DFT results

Compound; Space group; Theory; ΔEf [eV/atom]
La₂In₃N₅; R3̄m, #166; r²SCAN; -0.53
Na₃CrF₅; Cm, #8; r2SCANh; -2.92
BiMg3O5; P-1; r2SCAN+rVV10; -2.38
PtMoO5; P-1; r2SCAN+rVV10; -1.43
LiCa₄Ni₃N₄; Pccm, #49; GGA-PBEsol; -0.71
Cu₅AgP₂; R3m, #160; r2SCAN+rVV10; 0.07
CuMn₂InO₄; P3̄m1, #164; r2SCAN+U; -1.70
PNO₅; P2₁, #4; r2SCAN+rVV10; -1.17